Relaxed structures from a DFT study of these cases:
- bis(hexafluoroacetylacetonato)copper adsorbed on a full inhibitor layer of butanethiol (bound by BuSH → C4H9S* + ½ H2; 6.1 per nm²) on bare Cu(111)
- the reaction Cu(hfac)2 → Cu(hfac)* + hfac* (Cu(hfac)2 = bis(hexafluoroacetylacetonato)copper) at a full inhibitor layer of butanethiol (bound by BuSH → C4H9S* + ½ H2; 6.1 per nm²) on bare Cu(111)
- the reaction [C4H9S]* + Cu(hfac)2 → hfac* + [C4H9S]Cu(hfac)* (Cu(hfac)2 = bis(hexafluoroacetylacetonato)copper) at a full inhibitor layer of butanethiol (bound by BuSH → C4H9S* + ½ H2; 6.1 per nm²) on bare Cu(111)
- bis(hexafluoroacetylacetonato)copper adsorbed on a full inhibitor layer of butanethiol (bound by BuSH → C4H9S* + ½ H2; 6.1 per nm²), less one molecule per cell, on bare Cu(111)
- the reaction [C4H9S]* + Cu(hfac)2 → hfac* + [C4H9S]Cu(hfac) (Cu(hfac)2 = bis(hexafluoroacetylacetonato)copper) at a full inhibitor layer of butanethiol (bound by BuSH → C4H9S* + ½ H2; 6.1 per nm²), less one molecule per cell, on bare Cu(111)

They can include metastable forms and reference structures, such as a clean host or a free molecule. Learned potentials proposed many of the starting structures, and made any amorphous part.

A slab (C42Cu109F12H74O4S8, net moment 0.5 μB), relaxed in r2SCAN+rVV10 with the first 54 atoms held:
249
Lattice="13.0813 0 0 -6.5407 11.3288 0 0 0 30" pbc="T T F"
Cu 2.907 0 6
Cu 7.267 0 6
Cu 11.628 0 6
Cu 0.727 1.259 6
Cu 5.087 1.259 6
Cu 9.448 1.259 6
Cu -1.454 2.518 6
Cu 2.907 2.518 6
Cu 7.267 2.518 6
Cu 0.727 3.776 6
Cu 5.087 3.776 6
Cu 9.448 3.776 6
Cu -1.454 5.035 6
Cu 2.907 5.035 6
Cu 7.267 5.035 6
Cu -3.634 6.294 6
Cu 0.727 6.294 6
Cu 5.087 6.294 6
Cu -1.454 7.553 6
Cu 2.907 7.553 6
Cu 7.267 7.553 6
Cu -3.634 8.811 6
Cu 0.727 8.811 6
Cu 5.087 8.811 6
Cu -5.814 10.07 6
Cu -1.453 10.07 6
Cu 2.907 10.07 6
Cu 1.454 0 8.056
Cu 5.814 0 8.056
Cu 10.174 0 8.056
Cu -0.727 1.259 8.056
Cu 3.634 1.259 8.056
Cu 7.994 1.259 8.056
Cu 1.454 2.518 8.056
Cu 5.814 2.518 8.056
Cu 10.174 2.518 8.056
Cu -0.727 3.776 8.056
Cu 3.634 3.776 8.056
Cu 7.994 3.776 8.056
Cu -2.907 5.035 8.056
Cu 1.454 5.035 8.056
Cu 5.814 5.035 8.056
Cu -0.727 6.294 8.056
Cu 3.634 6.294 8.056
Cu 7.994 6.294 8.056
Cu -2.907 7.553 8.056
Cu 1.454 7.553 8.056
Cu 5.814 7.553 8.056
Cu -5.087 8.811 8.056
Cu -0.727 8.811 8.056
Cu 3.634 8.811 8.056
Cu -2.907 10.07 8.056
Cu 1.454 10.07 8.056
Cu 5.814 10.07 8.056
Cu 0.007 -0.001 10.098
Cu 2.163 1.248 10.096
Cu 6.531 1.24 10.133
Cu 10.876 1.274 10.126
Cu -0.011 2.532 10.098
Cu 4.367 2.515 10.083
Cu 8.709 2.516 10.095
Cu 2.144 3.768 10.088
Cu 6.538 3.755 10.101
Cu 10.901 3.752 10.106
Cu -0.016 4.996 10.12
Cu 4.364 5.022 10.109
Cu 8.703 5.024 10.142
Cu -2.182 6.278 10.103
Cu 2.187 6.292 10.096
Cu 6.534 6.298 10.105
Cu -0.006 7.527 10.08
Cu 4.362 7.538 10.113
Cu 8.721 7.528 10.103
Cu -2.185 8.787 10.14
Cu 2.172 8.799 10.144
Cu 6.533 8.807 10.133
Cu -4.359 10.056 10.084
Cu 0.002 10.055 10.105
Cu 4.351 10.061 10.066
Cu -2.179 11.305 10.108
Cu 2.179 11.311 10.098
Cu 2.902 2.569 12.028
Cu 2.882 0.002 12.118
Cu 11.618 0.001 12.059
Cu 0.715 1.31 12.121
Cu 5.104 1.259 12.142
Cu 7.279 2.568 12.149
Cu 9.466 3.716 12.146
Cu -1.399 4.988 12.121
Cu 2.888 4.995 12.081
Cu 0.752 6.213 12.07
Cu -3.623 8.822 12.138
Cu 5.092 8.835 12.148
Cu 2.926 10.106 12.147
Cu 0.738 11.243 12.148
Cu 9.443 1.242 12.173
Cu 11.645 2.485 12.185
Cu 5.079 3.725 12.159
Cu 7.252 5.031 12.163
Cu -3.637 6.33 12.166
Cu 5.086 6.335 12.168
Cu 2.881 7.436 12.199
Cu -1.421 7.452 12.156
Cu 7.265 7.508 12.153
Cu 0.735 8.747 12.159
Cu -1.459 10.104 12.157
Cu -5.831 10.159 12.151
S 7.868 1.256 13.914
S 5.671 5.027 13.949
S -2.839 5.056 13.881
S -0.777 8.825 13.909
S 3.586 8.769 13.899
S 7.958 8.809 13.884
S 3.917 1.156 14.082
Cu 1.963 1.976 14.172
S -0.166 2.238 14.162
H 11.532 0.334 14.562
H -6.409 11.298 14.951
C 12.421 0.711 15.083
H 9.693 2.091 15.243
H 7.563 4.185 15.196
H 7.518 5.956 15.192
H -3.457 7.728 15.234
H 0.89 9.983 15.196
H -0.947 4.569 15.29
C 6.915 5.054 15.332
H -1.39 6.291 15.344
H 5.151 7.611 15.291
H 1.065 8.227 15.338
H 5.472 9.35 15.279
H -3.306 9.492 15.296
H 9.525 0.325 15.374
C 8.983 1.273 15.395
C -1.779 5.269 15.387
C 4.688 8.597 15.379
C -4.013 8.661 15.36
C 0.348 9.048 15.367
H 5.605 0.542 15.608
H 5.334 2.29 15.636
C 4.839 1.316 15.658
C 12.13 0.98 16.547
H 11.482 1.858 16.628
H 10.014 4.017 16.561
F 1.546 4.195 16.581
C -2.598 5.006 16.635
H 7.513 7.889 16.628
C -4.822 8.691 16.64
H -1.205 9.861 16.612
H 3.382 0.189 16.742
H 7.415 0.643 16.706
C 8.177 1.426 16.673
H 7.631 2.376 16.654
H 5.548 4.155 16.729
C 6.183 5.046 16.662
H 9.658 5.724 16.69
H 5.496 5.896 16.695
H 3.134 7.971 16.71
H -1.011 8.126 16.747
C 3.896 8.752 16.662
C -0.452 9.065 16.653
H -5.389 9.628 16.687
H 3.357 9.707 16.651
C 3.92 1.14 16.846
H 3.159 1.929 16.849
H 11.538 0.134 16.919
F 3.195 5.522 17.02
F 1.168 6.284 16.986
H 0.839 2.028 17.134
C 1.925 5.232 17.348
H 0.914 0.294 17.374
C 0.253 1.165 17.459
H -0.954 4.33 17.836
H 7.822 4.272 17.833
H 7.714 6.014 17.825
H -3.401 7.615 17.85
H -3.169 9.344 17.845
H 0.951 10.211 17.825
H 9.57 0.391 17.945
C 9.03 1.344 17.935
H 9.799 2.121 17.905
C -1.755 5.077 17.903
C 7.109 5.103 17.872
H -1.253 6.049 17.947
H 5.37 7.754 17.872
H 1.207 8.49 17.894
C -3.941 8.568 17.88
C 4.787 8.681 17.9
C 0.425 9.252 17.888
H 5.52 9.494 17.87
H 5.546 0.492 18.094
C 4.676 1.152 18.169
H 5.068 2.156 18.363
C 1.822 4.878 18.838
C -0.18 1.345 18.909
H -0.79 2.244 19.03
O 2.439 3.812 19.117
H 9.974 3.914 19.148
H 12.301 0.495 19.249
C 8.221 1.487 19.214
H 7.657 2.422 19.228
C -2.563 4.861 19.175
C 6.34 5.063 19.186
C -4.726 8.68 19.18
C 3.995 8.743 19.199
C -0.377 9.183 19.178
H -5.241 9.642 19.248
H -1.13 9.97 19.225
H -3.117 11.021 19.178
C 3.792 0.71 19.322
H 7.503 0.672 19.331
H 5.741 4.154 19.278
H 9.782 5.657 19.316
H 5.649 5.907 19.266
H 0.737 6.659 19.286
H 3.312 7.893 19.285
H 7.598 7.895 19.255
H -0.907 8.231 19.261
H 3.394 9.656 19.255
H 2.913 1.357 19.394
H 0.673 1.432 19.585
C 1.133 5.737 19.685
H 7.011 5.1 20.047
H -4.071 8.595 20.049
H 8.869 1.481 20.091
H -1.919 4.849 20.055
H 4.655 8.727 20.068
H 0.263 9.283 20.055
H 4.322 0.741 20.275
Cu 2.49 3.082 20.91
C 0.924 5.456 21.05
O 4.412 3.244 21.426
F -0.972 6.866 21.394
O 1.208 4.415 21.669
F 7.163 2.556 21.783
F 0.986 7.698 21.833
C 0.252 6.568 21.882
O 2.12 1.583 22.045
C 4.877 2.569 22.375
F -4.109 10.131 22.561
C 2.981 1.073 22.807
C 6.317 2.957 22.755
F 6.437 4.284 22.867
C 4.282 1.508 23.065
F 0.113 6.22 23.151
C -4.049 11.113 23.486
H 4.855 0.995 23.821
F 6.73 2.405 23.901
F -5.273 11.268 23.994
F -3.24 10.694 24.467

A slab (C32Cu108H72S8), relaxed in r2SCAN+rVV10 with the first 54 atoms held:
220
Lattice="13.0813 0 0 -6.5407 11.3288 0 0 0 27.5" pbc="T T F"
Cu 2.907 0 6
Cu 7.267 0 6
Cu 11.628 0 6
Cu 0.727 1.259 6
Cu 5.087 1.259 6
Cu 9.448 1.259 6
Cu -1.454 2.518 6
Cu 2.907 2.518 6
Cu 7.267 2.518 6
Cu 0.727 3.776 6
Cu 5.087 3.776 6
Cu 9.448 3.776 6
Cu -1.454 5.035 6
Cu 2.907 5.035 6
Cu 7.267 5.035 6
Cu -3.634 6.294 6
Cu 0.727 6.294 6
Cu 5.087 6.294 6
Cu -1.454 7.553 6
Cu 2.907 7.553 6
Cu 7.267 7.553 6
Cu -3.634 8.811 6
Cu 0.727 8.811 6
Cu 5.087 8.811 6
Cu -5.814 10.07 6
Cu -1.453 10.07 6
Cu 2.907 10.07 6
Cu 1.454 0 8.055
Cu 5.814 0 8.055
Cu 10.174 0 8.055
Cu -0.727 1.259 8.055
Cu 3.634 1.259 8.055
Cu 7.994 1.259 8.055
Cu 1.454 2.518 8.055
Cu 5.814 2.518 8.055
Cu 10.174 2.518 8.055
Cu -0.727 3.776 8.055
Cu 3.634 3.776 8.055
Cu 7.994 3.776 8.055
Cu -2.907 5.035 8.055
Cu 1.454 5.035 8.055
Cu 5.814 5.035 8.055
Cu -0.727 6.294 8.055
Cu 3.634 6.294 8.055
Cu 7.994 6.294 8.055
Cu -2.907 7.553 8.055
Cu 1.454 7.553 8.055
Cu 5.814 7.553 8.055
Cu -5.087 8.811 8.055
Cu -0.727 8.811 8.055
Cu 3.634 8.811 8.055
Cu -2.907 10.07 8.055
Cu 1.454 10.07 8.055
Cu 5.814 10.07 8.055
Cu 6.546 1.243 10.088
Cu 2.171 1.267 10.119
Cu 10.902 1.251 10.132
Cu 0.001 2.509 10.071
Cu 4.337 2.509 10.071
Cu 8.722 2.517 10.125
Cu 2.182 3.735 10.106
Cu 10.873 3.761 10.106
Cu -0.016 5.023 10.074
Cu 4.344 4.996 10.074
Cu 8.687 5.017 10.102
Cu -2.203 6.304 10.105
Cu 2.174 6.285 10.085
Cu 6.539 6.29 10.09
Cu -0.01 7.542 10.082
Cu 4.351 7.554 10.086
Cu 8.716 7.55 10.1
Cu -2.194 8.802 10.14
Cu 2.173 8.791 10.142
Cu 6.536 8.813 10.145
Cu -4.348 10.097 10.127
Cu 0 10.057 10.09
Cu 4.365 10.067 10.116
Cu -6.524 11.314 10.114
Cu -2.181 11.311 10.097
Cu 2.198 11.305 10.129
Cu 6.521 3.739 10.166
Cu 0.75 1.312 12.125
Cu 5.126 1.285 12.059
Cu -1.425 2.648 12.141
Cu 0.735 3.819 12.074
Cu 2.876 5.01 12.098
Cu -1.429 5.063 12.097
Cu 5.063 6.247 12.063
Cu 0.729 6.253 12.109
Cu 9.431 6.301 12.139
Cu 7.233 7.475 12.138
Cu -1.472 10.132 12.145
Cu 5.105 11.247 12.141
Cu 0.696 11.274 12.097
Cu 2.925 0.102 12.185
Cu 9.526 1.275 12.165
Cu 7.266 2.523 12.2
Cu 4.992 3.73 12.193
Cu 9.477 3.792 12.198
Cu 7.181 5.009 12.182
Cu 2.879 7.444 12.178
Cu -1.45 7.481 12.171
Cu -3.624 8.826 12.164
Cu 0.724 8.765 12.152
Cu 5.117 8.761 12.183
Cu -5.772 10.135 12.184
Cu 2.897 10.052 12.197
S 3.581 1.875 13.562
S 12.284 1.341 13.825
S 8.072 1.189 13.886
S -5.07 8.915 13.937
S -0.795 8.871 13.901
S 8.945 5.09 13.989
Cu 4.303 5.164 14.015
S 3.744 8.927 13.979
H -1.925 5.575 14.872
H 4.736 0.371 15.064
C 4.464 1.429 15.124
H 1.128 1.963 15.124
H 5.379 2.025 15.106
C -2.937 5.808 15.216
H -3.07 6.892 15.16
H 0.981 9.903 15.161
H 4.011 10.992 15.19
H 0.986 8.137 15.345
H -3.104 9.326 15.276
H 5.464 9.975 15.273
H -4.195 10.717 15.268
C 0.197 1.455 15.373
H 9.263 2.581 15.401
H 7.535 2.966 15.43
C 0.355 9.028 15.351
C -4.147 9.632 15.377
C 4.375 9.977 15.37
C 8.262 2.15 15.454
H 0.422 0.42 15.648
H 5.649 7.157 15.875
S 4.828 4.883 16.052
H -0.715 3.211 16.205
H 6.949 6.02 16.168
H 3.273 2.776 16.292
C 3.662 1.755 16.37
H 2.797 1.09 16.45
C -0.561 2.161 16.48
C 5.93 6.283 16.467
H 8.798 0.442 16.645
H 11.526 1.714 16.591
C 9.873 5.287 16.616
C -0.462 9.152 16.622
H -1.049 10.078 16.584
H 7.083 0.82 16.657
C 8.081 1.27 16.672
H 10.121 4.222 16.672
H 8.404 8.061 16.738
H -1.183 8.33 16.66
C -4.755 9.153 16.681
C 3.924 9.442 16.714
H 7.252 9.376 16.694
H 8.801 5.362 16.828
H 4.24 8.403 16.829
H 2.833 9.435 16.755
H 5.401 2.284 17.486
H -1.356 5.912 17.529
C 4.521 1.649 17.626
H -2.625 7.12 17.571
H 4.883 0.619 17.737
H 1.183 2.531 17.679
C -2.433 6.048 17.688
C 0.201 2.066 17.799
H -3 9.609 17.836
H 5.566 10.348 17.776
H -4.204 10.875 17.845
H 4.106 11.311 17.776
H 7.604 2.958 17.908
H 1.002 8.231 17.903
C 0.384 9.136 17.892
C -4.077 9.789 17.892
H 1.075 9.983 17.876
C 4.475 10.282 17.867
H 0.387 1.009 18.025
C 8.262 2.084 17.951
H 9.285 2.477 17.984
C 5.851 6.579 17.959
H 4.811 6.802 18.22
H 6.434 7.485 18.172
H 7.37 5.184 18.555
H 5.741 4.552 18.654
H 3.446 3.113 18.797
H -0.666 3.786 18.783
C 6.347 5.444 18.846
C 3.791 2.08 18.891
C -0.534 2.717 18.959
H 2.919 1.45 19.089
H 11.555 2.275 19.094
C -2.819 5.628 19.101
H 6.953 0.898 19.208
C 7.975 1.285 19.214
H 10.331 4.546 19.229
H -1.156 8.357 19.211
C -0.463 9.201 19.157
C -4.613 9.268 19.218
C 4.114 9.725 19.238
H -1.057 10.118 19.188
H 8.652 0.432 19.307
H 9.234 5.917 19.325
H -4.481 8.186 19.295
H 7.4 9.477 19.325
H 3.033 9.589 19.336
H 4.582 8.753 19.402
H 4.446 2.024 19.764
H -2.173 6.093 19.849
H 0.015 2.598 19.895
H 4.44 10.394 20.037
H 8.094 1.901 20.108
H 0.161 9.181 20.053
H -4.097 9.729 20.063
C 6.3 5.797 20.326
H 6.887 6.696 20.538
H 5.274 5.994 20.648
H 6.693 4.989 20.946

A slab (C33Cu108F6H64O2S7), relaxed in r2SCAN+rVV10 with the first 54 atoms held:
220
Lattice="13.0813 0 0 -6.5407 11.3288 0 0 0 30" pbc="T T F"
Cu 2.907 0 6
Cu 7.267 0 6
Cu 11.628 0 6
Cu 0.727 1.259 6
Cu 5.087 1.259 6
Cu 9.448 1.259 6
Cu -1.454 2.518 6
Cu 2.907 2.518 6
Cu 7.267 2.518 6
Cu 0.727 3.776 6
Cu 5.087 3.776 6
Cu 9.448 3.776 6
Cu -1.454 5.035 6
Cu 2.907 5.035 6
Cu 7.267 5.035 6
Cu -3.634 6.294 6
Cu 0.727 6.294 6
Cu 5.087 6.294 6
Cu -1.454 7.553 6
Cu 2.907 7.553 6
Cu 7.267 7.553 6
Cu -3.634 8.811 6
Cu 0.727 8.811 6
Cu 5.087 8.811 6
Cu -5.814 10.07 6
Cu -1.453 10.07 6
Cu 2.907 10.07 6
Cu 1.454 0 8.056
Cu 5.814 0 8.056
Cu 10.174 0 8.056
Cu -0.727 1.259 8.056
Cu 3.634 1.259 8.056
Cu 7.994 1.259 8.056
Cu 1.454 2.518 8.056
Cu 5.814 2.518 8.056
Cu 10.174 2.518 8.056
Cu -0.727 3.776 8.056
Cu 3.634 3.776 8.056
Cu 7.994 3.776 8.056
Cu -2.907 5.035 8.056
Cu 1.454 5.035 8.056
Cu 5.814 5.035 8.056
Cu -0.727 6.294 8.056
Cu 3.634 6.294 8.056
Cu 7.994 6.294 8.056
Cu -2.907 7.553 8.056
Cu 1.454 7.553 8.056
Cu 5.814 7.553 8.056
Cu -5.087 8.811 8.056
Cu -0.727 8.811 8.056
Cu 3.634 8.811 8.056
Cu -2.907 10.07 8.056
Cu 1.454 10.07 8.056
Cu 5.814 10.07 8.056
Cu 2.168 1.248 10.133
Cu 6.537 1.243 10.132
Cu 10.889 1.245 10.138
Cu -0.013 2.501 10.068
Cu 4.351 2.504 10.081
Cu 8.718 2.521 10.107
Cu 6.537 3.75 10.103
Cu 10.883 3.747 10.106
Cu 2.184 3.763 10.126
Cu -0.03 5.022 10.076
Cu 4.329 5.02 10.107
Cu 8.716 5.024 10.1
Cu -2.199 6.301 10.102
Cu 2.186 6.276 10.123
Cu 6.539 6.298 10.099
Cu -0.008 7.544 10.074
Cu 4.35 7.543 10.076
Cu 8.717 7.526 10.107
Cu -2.19 8.804 10.135
Cu 2.169 8.798 10.135
Cu 6.531 8.803 10.135
Cu -4.358 10.068 10.093
Cu 0.002 10.063 10.102
Cu 4.362 10.064 10.106
Cu -2.176 11.311 10.103
Cu 2.186 11.307 10.098
Cu 6.541 11.313 10.098
Cu 0.728 1.292 12.14
Cu 5.098 1.288 12.138
Cu 9.447 1.266 12.142
Cu 0.708 3.793 12.084
Cu 5.094 3.788 12.108
Cu -1.443 5.027 12.109
Cu 7.235 5.031 12.106
Cu 0.712 6.247 12.081
Cu 5.092 6.261 12.088
Cu -3.63 8.782 12.137
Cu 0.737 8.756 12.148
Cu 5.086 8.759 12.15
Cu -5.816 10.123 12.136
Cu -3.635 11.266 12.146
Cu 0.737 11.251 12.138
Cu 5.087 11.259 12.147
Cu -1.447 2.583 12.158
Cu 2.89 2.576 12.159
Cu 7.252 2.599 12.173
Cu 9.463 3.765 12.186
Cu 2.883 5.018 12.249
Cu -3.613 6.294 12.186
Cu -1.442 7.473 12.152
Cu 2.898 7.456 12.152
Cu 7.245 7.459 12.179
Cu -1.451 10.115 12.155
Cu 2.914 10.1 12.157
S 3.603 1.243 13.873
S 7.898 1.246 13.872
S 12.287 1.223 13.883
S -0.767 8.846 13.896
S 3.563 8.767 13.895
S 7.927 8.837 13.872
S 9.349 5.034 14.044
O 3.373 4.846 14.196
F 1.034 6.166 14.832
H -1.705 4.123 15.022
H -1.677 5.897 15.012
H 1.095 1.871 15.227
H 9.705 2.134 15.177
C -2.299 5.02 15.217
H -3.394 9.772 15.212
H 0.837 0.122 15.25
H 5.284 0.289 15.284
H 9.644 0.363 15.253
C 0.342 1.092 15.338
C 9.046 1.275 15.324
H 5.371 2.066 15.272
H 5.321 7.906 15.297
H -3.392 7.998 15.264
H 1.156 8.46 15.291
C -4.024 8.887 15.338
H 5.324 9.679 15.251
H 0.67 10.159 15.292
C 4.7 1.21 15.363
O 5.995 4.381 15.449
C 3.099 5.094 15.397
C 4.69 8.796 15.366
C 0.305 9.132 15.378
F 0.934 4.159 15.633
C 1.611 5.326 15.708
C 5.348 4.82 16.395
C 3.967 5.132 16.48
H 3.141 0.449 16.637
C -0.458 1.235 16.617
C 3.874 1.264 16.633
C 8.269 1.367 16.622
H -1.05 2.156 16.57
H 7.71 2.306 16.639
C -2.861 5.039 16.629
H -0.945 7.898 16.606
H 7.59 8.042 16.64
C 3.879 8.824 16.645
C -4.829 8.909 16.621
C -0.489 8.894 16.646
H 3.202 9.686 16.637
H -5.478 9.792 16.637
H 11.9 0.414 16.689
H 7.526 0.562 16.665
H 3.303 2.199 16.651
H 3.245 7.932 16.689
H -1.319 9.606 16.699
H 9.544 4.185 16.761
H 9.591 5.928 16.751
F 1.384 5.831 16.936
H 3.567 5.415 17.441
F 7.113 6.011 17.461
H -1.143 4.148 17.584
H -1.134 5.892 17.595
C -1.789 5.023 17.713
C 6.169 5.077 17.69
H 9.781 0.345 17.76
C 9.192 1.267 17.834
H 5.506 1.97 17.84
H 1.101 2.12 17.801
H 9.919 2.086 17.804
H -3.264 8.046 17.82
H 5.31 0.234 17.863
H 1.064 0.373 17.874
C 4.753 1.179 17.877
C 0.424 1.262 17.861
H 5.468 8.031 17.858
H 1.167 8.252 17.853
C -3.941 8.906 17.862
C 4.768 8.872 17.884
C 0.377 9.006 17.898
H -3.298 9.794 17.85
H 5.385 9.778 17.853
H 0.885 9.977 17.902
F 6.818 3.967 18.089
F 5.444 5.503 18.745
C -0.386 1.329 19.15
C -2.4 5.02 19.109
H 7.723 0.473 19.223
H 12.026 0.469 19.241
C 3.956 1.288 19.17
C 8.45 1.288 19.164
H -1.005 2.23 19.179
H 3.418 2.239 19.215
H -0.929 7.868 19.203
H 3.388 7.908 19.247
H 7.725 7.968 19.211
C -0.425 8.837 19.182
C 3.968 8.832 19.178
C -4.74 8.868 19.158
H -5.409 9.73 19.235
H 3.266 9.668 19.237
H 3.216 0.486 19.251
H 7.906 2.223 19.3
H 10.045 4.143 19.255
H -3.028 5.903 19.262
H -1.193 9.609 19.275
H -1.634 5.014 19.886
H 4.608 1.232 20.044
H 9.143 1.177 20.001
H 0.264 1.342 20.027
H -4.082 8.879 20.029
H 0.219 8.899 20.061
H 4.623 8.879 20.051

A molecule (C9CuF6H10O2S, net moment 1 μB), relaxed in r2SCAN+rVV10:
29
C9CuF6H10O2S
C 0.657 2.894 0.459
C 0.948 2.44 -0.964
C -0.322 2.102 -1.735
C -0.075 1.546 -3.128
S 0.746 -0.085 -3.193
H 1.574 3.141 0.994
H 0.014 3.777 0.47
H 0.151 2.106 1.022
H 1.605 1.565 -0.94
H 1.493 3.22 -1.505
H -0.927 1.384 -1.164
H -0.938 3.005 -1.832
H 0.552 2.223 -3.714
H -1.014 1.423 -3.672
Cu 0.287 -0.948 -1.354
F 2.892 -1.472 2.395
C 1.639 -1.057 2.616
F 1.673 0.265 2.832
F 1.199 -1.646 3.736
C 0.755 -1.365 1.397
O 1.164 -0.812 0.342
C -0.362 -2.181 1.559
C -1.201 -2.476 0.486
C -2.419 -3.383 0.721
F -3.545 -2.731 0.403
F -2.524 -3.788 1.995
F -2.337 -4.472 -0.052
O -1.101 -2.087 -0.707
H -0.584 -2.588 2.532
